Calculated properties

Q: What does HSE06 give for a pair made of a Zn substitutional and O at an interstitial site (Zn_{Si}–Oᵢ) in elemental silicon-I (charge-state-specific ground-state geometry) (remark: the pair may not be bound)?
A: The transition level above the valence band top at a hydrostatic volume change of +1.5% (-1/-2) is 0.975 eV and the transition level above the valence band top at +1% strain under uniaxial stress along [110] in the most favourable orientation (-1/-2) is 0.952 eV.